Calculated properties

cubic indium oxide, S substituting for O, spin-1/2 center with charge +1 and roughly C1 symmetry by DD-PBE0 on HSE06 geometries (remark: this charge is never the stable one) -> sum of In atomic spin populations 0.01 electrons, sum of O atomic spin populations 0.56 electrons, sum of S atomic spin populations 0.42 electrons
diamond cubic Si (Fd-3m), In on Si's site next to a vacancy of Si, charge 0, spin 1/2, about C2h symmetry by DD-PBE0 on HSE06 geometries (remark: sensitive to the k-mesh) -> sum of In atomic spin populations 0.00 electrons, sum of Si atomic spin populations 1.00 electrons